First-principles data

Task: estimate the r2SCAN meta-GGA result for Pt$_7$Sn$_3$(100) surface [C2/m] (22.8 Å film).
Answer: E$_{surf}$ 0.96 J m-2

Q: What does GGA-PBEsol give for a Zr-for-Hf substitution (site 2 of 2) in Hf$_4$GaGeC$_2$ [P$\bar{6}$m2] (1 in 16)?
A: The density of states N(E) averaged over approximately E$_F$ ± 0.4 eV is 0.316 states/eV per atom.

Q: What does r2SCAN meta-GGA give for FeCoPt3Ni4 [Cm]?
A: The bulk elastic modulus is 222 GPa.

Task: estimate the HSE06 hybrid DFT result for a F-for-O substitution (site 7 of 7) in La$_2$Zr$_2$GeO$_9$ [C2/m] (1 in 18).
Answer: computed maximum bandgap in the neighbourhood of the Fermi energy 5.229 eV and computed E$_{LUMO}$ − E$_{HOMO}$ 0.000 eV

Q: What does GGA-PBEsol give for the (11-20) surface of Li2UN2 [P-3m1] (6.9 Å film)?
A: The E$_{surf}$ is 1.33 J m-2.

Task: estimate the r2SCAN meta-GGA result for a Sc-for-Ti substitution in TiGaF$_5$ [C2/c] (1 in 4) (remark: doubtful: it includes the strain energy of another functional's geometry).
Answer: substitution energy -1.44 eV

Task: estimate the HSE06 hybrid DFT result for a neutral P vacancy defect (next to 2 Al and 2 Ga) in GaAl$_2$P$_2$As [Cm] (36-atom cell) (remark: doubtful).
Answer: net spin magnetic moment per cell 0.000 μB and maximum spin magnetic moment on a single atom 0.000 μB

Q: What does r2SCAN+SOC give for a Cd-for-Ga substitution in Hf$_6$RuGa$_2$ [P$\bar{6}$2m] (1 in 6)?
A: The density of states N(E) averaged over approximately E$_F$ ± 0.4 eV is 0.959 states/eV per atom.

Task: estimate the GGA-PBEsol result for Cr$_8$Rh [I4/mmm].
Answer: bulk elastic modulus 276 GPa

Task: estimate the r2SCAN meta-GGA result for a (0001) slab of hexagonal RbMo3Se3 [P6_3/m] (4.5 Å slab).
Answer: ionization potential (IP) 4.41 eV

Task: estimate the HSE06 hybrid DFT result for TiGa$_2$F$_8$ [C2/m].
Answer: min. internuclear distance 1.865 angstrom

Q: What does GAM give for ordered Ba$_2$Sr$_{0.75}$Ca$_{0.25}$NBi [I4/mmm]?
A: The mixing enthalpy with respect to P4/mmm Ba$_2$SrNBi and P4/mmm Ba$_2$CaNBi is 0.664 meV per atom.

Task: estimate the rev-vdW-DF2 result for a Sn-for-Mg substitution in ordered SrMg$_{0.5}$Zn$_{0.5}$ [R3m] (1 in 7).
Answer: density of states N(E) averaged over approximately E$_F$ ± 0.4 eV 0.863 states/eV per atom

Task: estimate the MS-B86bl result for the (101) surface of Cu2PSe4 [I-42m] (9.7 Å film).
Answer: E$_{vac}$ − E$_F$ 5.29 eV

Task: estimate the r2SCAN meta-GGA result for YbH$_2$O$_2$Cl(010) surface [P2$_1$/m] (5.3 Å film) (remark: 4f levels left out).
Answer: CBM depth below vacuum 2.65 eV

Task: estimate the BEEF-vdW result for Si$_8$C$_5$Ge$_3$ [Cm].
Answer: density of states N(E) averaged over approximately E$_F$ ± 0.4 eV 0.118 states/eV per atom

Q: What does HSE12s give for RhAuCuZn [F-43m]?
A: The computed energy gap is 0.00 eV.

Task: estimate the SevenNet-0 (machine-learned potential) result for a neutral N interstitial in Ti3WMo2B4 [Amm2] (30-atom cell, from the pure elements).
Answer: formation energy E$_f$ -0.62 eV

Q: What does MS0 give for Cu$_2$HgSiS$_3$Se(010) surface [Cm] (11.6 Å film) (remark: doubtful: it includes the strain energy of another functional's geometry)?
A: The E$_{surf}$ is 0.39 J m-2.

Q: What does r2SCAN meta-GGA give for Zr$_3$Ni$_2$PdAl$_3$ [P$\bar{6}$2m]?
A: The volume per atom is 16.5 Å^3/atom.

Task: estimate the r2SCAN+rVV10 result for Cu2GeS2Te [Imm2].
Answer: directional harmonic mean hole mass ⟨1/m$_h$*⟩⁻¹ 0.241 m_0

Task: estimate the HSE06 hybrid DFT result for TiTaNiAu(110) surface [P4mm] (4.5 Å film) (remark: doubtful: it includes the strain energy of another functional's geometry).
Answer: E$_{surf}$ 2.10 J m-2

Q: What does mBEEF give for GaAlNAs(100) surface [Pmn2$_1$] (3.5 Å film)?
A: The ionization potential (IP) is 5.87 eV.

Task: estimate the r2SCAN+D3(BJ) result for HfS(110) surface [I4$_1$md] (17.9 Å film).
Answer: E$_{surf}$ 2.05 J m-2